r2SCAN+rVV10 gives CsNaCeSe3 (P21/m) a nearest neighbours (Na–Se) of 2.78 Å, a nearest neighbours (Ce–Se) of 2.79 Å and a nearest neighbours (Cs–Se) of 3.62 Å.

r2SCAN gives Ti3V2N4 (C2/m) a nearest neighbours (V–N) of 1.97 Å and a nearest neighbours (Ti–N) of 2.05 Å.

r2SCAN+rVV10 predicts that CsTlOsO4 (I-4) has a nearest neighbours (Os–O) of 1.78 Å, a nearest neighbours (Tl–O) of 2.68 Å and a nearest neighbours (Cs–O) of 3.00 Å.

r2SCAN+U predicts that CsUI6 (R-3) has a nearest neighbours (U–I) of 2.94 Å and a nearest neighbours (Cs–I) of 4.14 Å.

r2SCAN gives LaRhCu (Imma) a nearest neighbours (Cu–Cu) of 2.44 Å, a nearest neighbours (Rh–Cu) of 2.72 Å and a nearest neighbours (La–Rh) of 2.98 Å.

r2SCAN predicts that ZnMn5S8 (F-43m) has a nearest neighbours (Zn–S) of 2.34 Å and a nearest neighbours (Mn–S) of 2.35 Å.

r2SCAN+rVV10 gives K3Pr2AcS6 (C2/m) a nearest neighbours (Pr–S) of 2.89 Å, a nearest neighbours (Ac–S) of 2.98 Å and a nearest neighbours (K–S) of 3.18 Å.

r2SCAN+U gives Na5PuO5 (C2/m) a nearest neighbours (Pu–O) of 2.10 Å and a nearest neighbours (Na–O) of 2.24 Å.

r2SCAN gives Sc2CoRhGa4 (Amm2) a nearest neighbours (Co–Ga) of 2.43 Å, a nearest neighbours (Rh–Ga) of 2.52 Å, a nearest neighbours (Sc–Co) of 2.68 Å and a nearest neighbours (Sc–Rh) of 2.69 Å.

r2SCAN gives K2UAs2O9 (Pmmn) a nearest neighbours (As–O) of 1.63 Å, a nearest neighbours (U–O) of 1.79 Å and a nearest neighbours (K–O) of 2.73 Å.

r2SCAN gives Na3BaSi3 (P63/m) a nearest neighbours (Si–Si) of 2.39 Å, a nearest neighbours (Na–Si) of 3.09 Å and a nearest neighbours (Ba–Si) of 3.42 Å.

r2SCAN gives Au8ZnAl2 (C2/m) a nearest neighbours (Au–Al) of 2.62 Å and a nearest neighbours (Au–Zn) of 2.64 Å.

r2SCAN gives Cs3PmNb2O8 (P-3m1) a nearest neighbours (Nb–O) of 1.79 Å, a nearest neighbours (Pm–O) of 2.36 Å and a nearest neighbours (Cs–O) of 2.84 Å.

r2SCAN predicts that Zn3Rh3O8 (R-3m) has a nearest neighbours (Zn–O) of 1.96 Å and a nearest neighbours (Rh–O) of 2.02 Å.

r2SCAN predicts that PdPt8B5 (C2/m) has a nearest neighbours (Pt–B) of 2.06 Å and a nearest neighbours (Pd–B) of 2.21 Å.

r2SCAN gives La3In2Ga3O12 (Ia-3d) a nearest neighbours (Ga–O) of 1.87 Å, a nearest neighbours (In–O) of 2.17 Å and a nearest neighbours (La–O) of 2.48 Å.